Simulation summary

## L12 TiCo3 [Pm-3m], -3% biaxial strain in the (110) plane
LDA+SOC results
density of states within about 0.2 eV of the Fermi level: 1.378 states/eV per atom
largest spin moment on one atom: 0.054 μB
largest orbital moment on one atom, in size: 0.003 μB

## Al₃Cu₄Ta [P4/mmm]
rSCAN results
density of states within about 0.2 eV of the Fermi level: 0.224 states/eV per atom

## Ta₂TiGe₆ [C222]
r2SCAN meta-GGA results
density of states within about 0.2 eV of the Fermi level: 0.263 states/eV per atom

## HfZr₄SiN₂ [P-6m2], (0001)-plane biaxial strain: +2.4%, cell clamped out of plane
r2SCAN+SOC results
density of states within about 0.2 eV of the Fermi level: 0.625 states/eV per atom
energy relative to the unstrained cell: 20.39 meV/atom
mean in-plane stress, positive in tension: 7.692 GPa

## NbZr [Pmm2], using the TaNb cell parameters
DFT (PBEsol) results
density of states within about 0.2 eV of the Fermi level: 1.582 states/eV per atom

## ZnLi₄Hf [F-43m]
r2SCAN meta-GGA results
density of states within about 0.2 eV of the Fermi level: 0.326 states/eV per atom

## CoPt2Cu2Al [Fmm2], at 12 GPa
DFT (PBEsol) results
density of states within about 0.2 eV of the Fermi level: 0.778 states/eV per atom
spin polarisation near the Fermi level: -26.24 %
largest spin moment on one atom: 0.964 μB

## Bi₄AuPd₂ [R-3m], external pressure of 2 GPa
r2SCAN meta-GGA results
density of states within about 0.2 eV of the Fermi level: 0.364 states/eV per atom

## Mo₇Nb₃ [C2/m]
TM results
density of states within about 0.2 eV of the Fermi level: 0.564 states/eV per atom

## ordered GaAs₀.₈Sb₀.₂ [R-3m]
r2SCAN meta-GGA results
remark: doubtful
density of states within about 0.2 eV of the Fermi level: 0.486 states/eV per atom

## Zr2N2Te [P63/mmc]
HSE06 hybrid DFT results
density of states within about 0.2 eV of the Fermi level: 0.056 states/eV per atom

## GdTe₂ [P4/nmm]
WC results
remark: doubtful
density of states within about 0.2 eV of the Fermi level: 0.653 states/eV per atom

## PdSrF₅ [Immm], using the CaPdF₅ cell parameters
DFT-LDA results
density of states within about 0.2 eV of the Fermi level: 0.113 states/eV per atom

## In₄Ag₅Ni [C2/m]
optB88-vdW results
density of states within about 0.2 eV of the Fermi level: 0.436 states/eV per atom

## Pt₅Rh₂ [C2/m]
r2SCAN meta-GGA results
density of states within about 0.2 eV of the Fermi level: 1.787 states/eV per atom

## Mo₃Ti₄ [Cm], -1% isotropic strain within the (010) plane
r2SCAN meta-GGA results
density of states within about 0.2 eV of the Fermi level: 1.085 states/eV per atom
energy relative to the unstrained cell: 2.834 meV/atom
mean in-plane stress, positive in tension: -2.837 GPa

## Ge₂Si₅C [P3m1], external pressure of 12 GPa
M11-L results
density of states within about 0.2 eV of the Fermi level: 0.086 states/eV per atom

## Sc₅P₄Se [Immm]
r2SCAN meta-GGA results
density of states within about 0.2 eV of the Fermi level: 0.181 states/eV per atom

## ordered Ta₀.₅Nb₀.₅N [Pmma]
HSE06 hybrid DFT results
density of states within about 0.2 eV of the Fermi level: 0.122 states/eV per atom

## Lu3ScHfN4 [Cm]
WC results
density of states within about 0.2 eV of the Fermi level: 0.300 states/eV per atom

## delta-Ni₂Al₃ [P-3m1], +4.5% shear deformation between [1-100] and [11-20]
rSCAN results
density of states within about 0.2 eV of the Fermi level: 0.244 states/eV per atom

## beta-WP₂, +6.75% shear deformation between [001] and [100]
rSCAN results
density of states within about 0.2 eV of the Fermi level: 0.168 states/eV per atom

## Cu3Ag2Sn [Amm2]
r2SCAN-L results
density of states within about 0.2 eV of the Fermi level: 0.301 states/eV per atom

## O [I4/mmm], at 6 GPa
TPSS results
density of states within about 0.2 eV of the Fermi level: 0.352 states/eV per atom
mean Fermi velocity: 6.028 10⁵ m/s